| Compound | Symmetry | System | Theory | Result |
|---|---|---|---|---|
| theta-alumina | C2/m, monoclinic | N-Ga pair (NO–GaAl), charge 0, spin 1/2, on the Al site with 4 O at a mean 1.77 Å and the O site with 3 Al at a mean 1.79 Å, about C1 symmetry, nucleus: Al with 3 O at 1.75 to 1.79 Å and 1 N at 1.82 Å, 1.82 Å from the atom with the most spin | DD-PBE0 on HSE06 geometries | ²⁷Al nuclear quadrupole coupling constant (NQCC) 5.04 MHz; spin-up minus spin-down electron count in the atom's Voronoi cell 0.004 electrons |
| wurtzite aluminum nitride | - | Zr-Ga pair (ZrAl–GaAl), charge 0, spin 1/2, about Cs symmetry, nucleus: Al with 4 N at 1.87 to 1.92 Å, 3.0 Å from the atom with the most spin | HSE | ²⁷Al nuclear quadrupole coupling constant (NQCC) -2.68 MHz; quadrupolar asymmetry parameter η_Q 0.48; spin-up minus spin-down electron count in the atom's Voronoi cell 0.013 electrons; local s-channel spin population (PAW-sphere projection) 0.003 electrons; d-projected spin magnetization within the atom's PAW sphere 0.005 electrons |